When Zr3Ge4 in Cmcm (biaxial ε∥ = +2%, (100) plane) is calculated with PBEsol, the electronic DOS in a window of about ±0.4 eV centered on the Fermi energy is 0.424 states/eV per atom, the ΔE vs. the undeformed cell is 9.145 meV/atom and the mean in-plane stress σ∥ (positive = tensile) is 3.883 GPa.
We ran r2SCAN on Zn3La5 in P63/mcm and found that its electronic DOS in a window of about ±0.4 eV centered on the Fermi energy is 1.214 states/eV per atom.
We ran PBEsol on TiSc2N3 in Cmcm and found that its electronic DOS in a window of about ±0.4 eV centered on the Fermi energy is 0.219 states/eV per atom, its shear modulus (VRH average) is 184.9 GPa, its Hill Young's modulus EH is 441.3 GPa, its Γ-point frequency of the computational cell's topmost phonon branch is 589.5 cm⁻¹, its Voigt-Reuss-Hill Poisson ratio ν_VRH is 0.194 and its isotropic aggregate VP is 10.09 km s⁻¹.
We ran PBEsol on CrRhNi2 in I-4m2 and found that its electronic DOS in a window of about ±0.4 eV centered on the Fermi energy is 1.239 states/eV per atom and its highest spin magnetic moment among all atomic sites is 1.334 μB.
We ran BEEF-vdW on Zr2TiCo2Si3 in Cmc21 (+1% biaxial strain in the (001) plane) and found that its electronic DOS in a window of about ±0.4 eV centered on the Fermi energy is 0.807 states/eV per atom.
We ran r2SCAN on Ni8As2P in C2/m (biaxial ε∥ = +0.8%, (001) plane) and found that its electronic DOS in a window of about ±0.4 eV centered on the Fermi energy is 0.539 states/eV per atom, its ΔE vs. the undeformed cell is 0.969 meV/atom and its mean in-plane stress σ∥ (positive = tensile) is 1.710 GPa.
We ran r2SCAN on Hg3CdGe2Si2P8 in C2 and found that its electronic DOS in a window of about ±0.4 eV centered on the Fermi energy is 0.161 states/eV per atom.
When Cd2AgCe in P42/mmc is calculated with PBEsol, the electronic DOS in a window of about ±0.4 eV centered on the Fermi energy is 2.342 states/eV per atom, the spin polarization ratio near the Fermi energy is 56.00 %, the highest spin magnetic moment among all atomic sites is 1.006 μB and the total energy with respect to the Fm-3m-ordered phase is 135.0 meV/atom.